First-principles data

Within RPBE ΔSCF on r²SCAN+rVV10 geometries, a surface Ru atom (bonded to H, O and 9 Ru; 1.1 Å below the adsorbate-free surface's top heavy atom; one of 2 alike) beside the adsorbed product of the step N2H4 → NHNH2* + H* (N2H4 dissociates at a bond to H) on Ru(0001)-(2×2) with 0.25 ML of O in hcp sites (coverage 0.99 × 10¹⁴ cm⁻²) (remark: the product may have lower forms) is found to have a core-level Ru 3d5/2 binding energy (from the Fermi level, calibrated to one measured line) of 280.06 eV and a core-level Ru 3d5/2 binding-energy shift (relative to the substrate's own line) of 0.06 eV.